Simulation summary

wurtzite aluminum nitride (P63mc), Tc_Al center, charge +1, spin 1/2, about Cs symmetry, nucleus: Tc with 4 N at 1.90 to 2.07 Å, part of the defect and with the most spin by DD-PBE0 on HSE06 geometries → net spin on the atom (in its Voronoi cell) 0.795 electrons